Crystal	Space group	System	Method	Lattice contribution to the thermal conductivity parallel to a [W m-1 K-1]	LTC along the b-axis [W m-1 K-1]	κ$_{L}$ along c [W m-1 K-1]
lanthanum vanadium oxide (LaVO$_{4}$)	No. 125	at 300 K	DFT (r2SCAN)	5.9	5.9	6.8